Y2AuGa (No. 123) by r2SCAN -> Y 4d PDOS at EF (states/eV/Y atom) 0.62, Au 5d PDOS at EF (states/eV/Au atom) 0.084, Ga 4s PDOS at EF (states/eV/Ga atom) 0.034, Ga 4p PDOS at EF (states/eV/Ga atom) 0.32
CePm2PN5 (I4/mcm) by r2SCAN (remark: 4f levels left out) -> energy above the ground-state hull 3 meV/atom, mass density 7.47 g cm⁻³
Hg3Tl6SeS2 (C2/m) by r²SCAN+rVV10 -> Tl–S nearest-neighbor distance 2.91 Å, Tl–Se nearest-neighbor distance 3.00 Å, Hg–Tl nearest-neighbor distance 3.21 Å
NiPt3Cu2 (P4/mmm) by r²SCAN + SOC -> magnetocrystalline anisotropy constant -4.18 MJ/m³, MAE -2.1 meV per magnetic atom
Cs2KIn3F12 (R-3m) by r2SCAN -> density-of-states mass of conduction electrons 0.61 m_0, CB effective density of states at 300 K 1.2e+19 cm^-3, energy of the next conduction band above the lowest one 2.81 eV, effective hole mass 11 m_0, DOS effective mass m*_DOS (holes) 19 m_0, NV (300 K) 2.1e+21 cm^-3
C4H8CuN2O4 (No. 14) by r²SCAN+rVV10 -> mean Bader charge on nitrogen atoms -1.14 e, mean Bader charge on hydrogen atoms 0.26 e, mean Bader charge on copper atoms 1.16 e, mean Bader charge on carbon atoms 1.01 e, mean Bader charge on oxygen atoms -1.25 e
C7H7Cl2NO2S (P-1) by r²SCAN+rVV10 -> density-of-states mass of conduction electrons 7.4 m_0, CB effective density of states at 300 K 5.1e+20 cm^-3, energy of the next conduction band above the lowest one 0.17 eV, effective hole mass 3.7 m_0, DOS effective mass m*_DOS (holes) 3.5 m_0, NV (300 K) 1.7e+20 cm^-3
Au3Bi2Sb (Cmcm) by r²SCAN+rVV10 -> reflectance at 450 nm 55 %, reflectance at 550 nm 61 %, reflectance at 633 nm 65 %, reflectance at 650 nm 67 %
RbAgPo (No. 194) by r²SCAN+rVV10 -> calculated lowest direct bandgap 0.10 eV, calculated electronic band gap Eg with SOC included 0.00 eV
Ca3Co4Ga4 (No. 217) by r2SCAN -> Co–Ga nearest-neighbor distance 2.35 Å, Ca–Ga nearest-neighbor distance 3.04 Å
AgRhF5 (No. 15) by r2SCAN -> saturation magnetic polarisation Js 0.12 T
Hf2Cu7 (No. 12) by r2SCAN -> mean Bader charge on hafnium atoms 1.61 e, mean Bader charge on copper atoms -0.46 e
Hf6CoGa2 (P-62m) by r2SCAN -> saturation magnetic polarisation Js 0.024 T, spin polarization P at the Fermi energy -13 %
CuS2Cl (No. 14) by r²SCAN+rVV10 -> mean Bader charge on copper atoms 0.68 e, mean Bader charge on sulfur atoms -0.03 e, mean Bader charge on chlorine atoms -0.62 e
CaCo2P2 (No. 164) by r2SCAN -> imaginary part of the interband dielectric function at 3 eV 4.5, imaginary part of the interband dielectric function at 5 eV 7.1
Ag4GeO4 (No. 2) by r2SCAN -> Ge–O nearest-neighbor distance 1.75 Å, Ag–O nearest-neighbor distance 2.16 Å
LaIn2Sb (No. 123) by r²SCAN+rVV10 -> N(EF) with SOC 0.51 per eV per atom
Ti2MoCo (No. 225) by r2SCAN -> ΘCW -3.5 K
Sc2Zn2Ga3 (No. 63) by r2SCAN -> gallium 4p occupation number per atom 2.9, band center ε_4p − EF of occupied Ga states -2.96 eV
PtI3Br (No. 9) by r²SCAN+rVV10 -> volume per atom 32.9 Å³ per atom
KTlAl2Br8 (No. 148) by r²SCAN+rVV10 -> density-of-states mass of conduction electrons 8.7 m_0, CB effective density of states at 300 K 6.4e+20 cm^-3, energy of the next conduction band above the lowest one 0.22 eV, effective hole mass 8.0 m_0, DOS effective mass m*_DOS (holes) 17 m_0, NV (300 K) 1.7e+21 cm^-3
KCmTe4 (P4/nbm) by r²SCAN+rVV10 -> normalized first moment of the occupied Te 5s projected density of states about the VBM -11.27 eV, tellurium 5p occupation number per atom 4.4, normalized first moment of the occupied Te 5p projected density of states about the VBM -2.82 eV
Na2AgCuF8 (No. 2) by r2SCAN -> electron effective mass m* 3.70 m_0
Ra2MnCl6 (No. 14) by r²SCAN+U+rVV10 shifted to the HSE06 gap -> threshold energy for direct absorption of 1 per micrometer 6.09 eV, calculated energy difference ΔE (absorption onset minus band gap) 0.80 eV, threshold energy for direct absorption of 10 per micrometer 6.70 eV, direct absorption coefficient at 589 nm 0.00 per μm, maximum theoretical PV efficiency for a 0.5-micrometer-thick absorber (direct absorption only) 0.0 %
BaAg3 (No. 59) by r2SCAN -> real dielectric function ε1(633 nm) -9.7, imaginary dielectric function ε2(633 nm) 10
Hf3Cu4Ga2 (No. 189) by r2SCAN -> shear modulus of elasticity 63.6 GPa, Young modulus 167 GPa, negative ratio of transverse to axial strain 0.31, mass density 11 g cm⁻³, bulk modulus under hydrostatic loading 146 GPa, universal anisotropy index (5G_V/GR + KV/KR − 6) 2.1
PbNp(PO4)2 (No. 148) by r²SCAN+U -> P–O nearest-neighbor distance 1.51 Å, Np–O nearest-neighbor distance 2.26 Å, Pb–O nearest-neighbor distance 2.88 Å
K2TlUS4 (No. 10) by r²SCAN+rVV10 -> volume per atom 28.0 Å³ per atom
ZrPt5P (No. 123) by r2SCAN (remark: metallic, and in good metals electrons carry most of the heat) -> ratio of bulk modulus to shear modulus 3.69, longitudinal sound velocity 4.37 km/s, transverse wave speed cT 1.95 km/s, average sound velocity 2.20 km/s, Debye temp. 260 K, κL,min 0.73 W/m-K
GdIrIn (No. 189) by r2SCAN (remark: metallic, and in good metals electrons carry most of the heat) -> ratio of bulk modulus to shear modulus 3.15, longitudinal sound velocity 3.73 km/s, transverse wave speed cT 1.76 km/s, average sound velocity 1.98 km/s, Debye temp. 212 K, κL,min 0.52 W/m-K
HfMnSb2 (No. 164) by r2SCAN -> perceptual lightness L* 72, CIELAB a* 1, CIE b* -2, CIE 1976 a,b chroma 3
Li3MnTaO6 (C2) by r²SCAN+U -> E_f -2.52 eV/atom